With r²SCAN, we obtain for GaBP₂ in P3m1 a direction-averaged hole mass mh (harmonic mean) of 0.319 m0.
Calculations on Cs₂SeI₄ in I4/mmm with r²SCAN (remark: doubtful) yield a direction-averaged hole mass mh (harmonic mean) of 6.005 m0.
With r²SCAN+D3(BJ)-ATM, we obtain for LaGaOTe₂ in Pca2₁ a direction-averaged hole mass mh (harmonic mean) of 0.572 m0.
Calculations on HfTiZrNi4Sb4 in I-4 with r²SCAN+rVV10 (remark: doubtful) yield a direction-averaged hole mass mh (harmonic mean) of 0.697 m0.
With mTASK, we obtain for Sr₃VAsO₈ in R3m (remark: doubtful) a direction-averaged hole mass mh (harmonic mean) of 2.506 m0.
With rVV10, we obtain for CaMgTl₂I₆ in Pm a direction-averaged hole mass mh (harmonic mean) of 0.636 m0, a GH of 6.40 GPa, a Young's modulus E in the Hill approximation of 17.20 GPa, a highest Γ-point phonon frequency of the simulation cell of 204.7 1/cm, a mixing enthalpy with respect to P21/m CaTlI₃ and P21/m MgTlI₃ of 4.676 meV per atom and a ν_VRH of 0.344.
With N12, we obtain for Rb₂KTlCl₄ in P2/m (remark: doubtful) a direction-averaged hole mass mh (harmonic mean) of 2.129 m0.
With TASK, we obtain for NbFeP in F4̄3m a direction-averaged hole mass mh (harmonic mean) of 0.852 m0.